{"compound": "Ru", "space_group": "P6₃/mmc, No. 194", "system": "solute element Mo at the (0001)-oriented free surface, unreconstructed vicinal (011̄9) surface with alternating A and B steps, mean terrace width 10.5 Å, Mo substituting for an edge Ru atom of the close-packed B step (triangular microfacet), one Mo per 8.1 Å of step length", "method": "RPBE on rescaled PBEsol geometries", "μ(Mo) [Bohr magnetons]": 0.0}
{"compound": "Cu", "space_group": "Fm3̄m, No. 225", "system": "solute element Mo at the (111)-oriented free surface, Mo substituting for a mid-terrace surface Cu atom on unreconstructed vicinal (332), close-packed B-type steps (triangular microfacet), terrace width 11.7 Å, one Mo per 7.6 Å of step", "method": "DFT-PBEsol", "μ(Mo) [Bohr magnetons]": 0.0}